Q: What does HSE06 hybrid DFT give for the (001) surface of PtCu2 in I41/amd (5.6 Å film)?
A: The density of states within about 0.2 eV of the Fermi energy is 0.295 states/eV per atom.

Q: What does DFT (PBEsol) give for the In2F3 (110) surface in C2/m (d_slab = 8.2 Å)?
A: The surface energy σ is 0.19 J m⁻².

Q: What does MACE-MPA-0 (machine-learned potential) give for InNi8Sc3 in P3m1?
A: The bulk modulus B0 is 133 GPa.

Q: What does optB86b-vdW give for a neutral tin vacancy (V(Sn)) in SnGeTe3 in P-31m (30-atom simulation cell)?
A: The density of states within about 0.4 eV of the Fermi energy is 0.414 states/eV per atom.

Q: What does r2SCAN+SOC give for tin-site antimony (Sb(Sn)) (4-fold site) in Sn4AgPt2 in R-3m (site fraction 1/16)?
A: The density of states within about 0.4 eV of the Fermi energy is 0.344 states/eV per atom.

Task: estimate the vdW-DF-cx result for the Al4PtCa (110) surface in Cmcm (d_slab = 8.1 Å) (remark: doubtful: the cells may differ in a second way, such as a distortion that only some of them made, so their differences needn't come from the stated change).
Answer: electron work function 3.82 eV

Task: estimate the r2SCAN meta-GGA result for aluminum-site tantalum (Ta(Al)) in fluorite-type purple plague (site fraction 1/32) (remark: doubtful).
Answer: substitution energy 1.81 eV

Q: What does DFT (PBEsol) give for ZrTi3C2S2 in P3m1?
A: The bulk modulus B0 is 190 GPa.